DFT results

Task: estimate the LDA result for rhombohedral TaRu [R-3m, no. 166].
Answer: calculated electronic band gap 0.0 eV

Q: What does PBE+U give for monoclinic AgFeS2O8 [C2/m, no. 12]?
A: The maximum local spin moment is 4.350 Bohr magnetons.

Task: estimate the r2SCAN result for trigonal SrAl2Si2 [P-3m1, no. 164].
Answer: heat of formation -0.4 eV/atom

Task: estimate the GFN1-xTB (tight binding) result for MoW3S8 [Pmm2].
Answer: mean atomic volume 17 Å³/atom

Q: What does PBE give for trigonal ordered Mg0.25Zn0.75O [P3m1, no. 156] (-2.4% biaxial strain in the (0001) plane) (remark: without LO-TO splitting)?
A: The top zone-centre optical mode is 596 1/cm.

Task: estimate the PBEsol result for orthorhombic GaB2N2P [Imm2, no. 44].
Answer: heat of formation -0.6 eV/atom

Q: What does PBEsol give for ScAlN2 [P3m1] (-3.6% uniaxial strain along [11-20], other dimensions held)?
A: The hole conductivity effective mass (directional harmonic mean) is 3.893 m_e, the elastic strain energy is 14.42 meV per atom and the σ_uniaxial (tensile > 0) is -10.59 GPa.

Experiment gives unstrained CoPd (phase not stated) a saturation moment per atom of 1.16 μB.
Task: estimate the PBE result for hexagonal CoPd [P-6m2, no. 187] (on the lattice of CoFe).
Answer: net magnetization 1.0 μB/atom

Task: estimate the r2SCAN+D3(BJ)-ATM result for cubic Cs3As [Fm-3m, no. 225] (at 2 GPa).
Answer: ε(0) 17

Q: What does rev-vdW-DF2 give for orthorhombic Ga2B2N3As [Pmm2, no. 25] (at 2 GPa)?
A: The longest N–neighbour distance in the first coordination sphere is 1.794 angstrom and the relative change in volume ΔV/V_0 is -5.695 %.

Q: What does PBEsol give for rhombohedral InAlO3 [R32, no. 155] (+2.25% uniaxial strain along [1-100])?
A: The conduction-band effective mass is 0.25 m_e.

Q: What does PBE give for tetragonal Na2MnZnSb2 [P-4m2, no. 115] (+3% biaxial strain in the (001) plane)?
A: The out-of-plane strain ε_⊥ for the (001) orientation is -2.100 %.

Q: What does PBE give for trigonal InGaAlP3 [P3m1, no. 156] (remark: without LO-TO splitting)?
A: The top zone-centre optical mode is 421 1/cm.

Q: What does PBE+U give for orthorhombic Eu3AlBi3 [Cmce, no. 64]?
A: The maximum local spin moment is 6.750 Bohr magnetons.

Task: estimate the PBE result for FeGa3 [P42/mnm] (-1.5% biaxial strain in the (001) plane).
Answer: conduction-band effective mass 0.92 m_e

Q: What does TPSS give for κ-Fe3AlC (remark: doubtful: it includes the strain energy of another functional's geometry)?
A: The heat of formation is -0.1 eV/atom.